{"formula": "CaAu5", "sg": "F-43m", "xc": "r²SCAN", "net spin moment [μB/atom]": 0.0}
{"formula": "tetragonal TiF4 (titanium tetrafluoride)", "sg": "P-421m", "xc": "r2SCAN+rVV10", "net spin moment [μB/atom]": 0.0}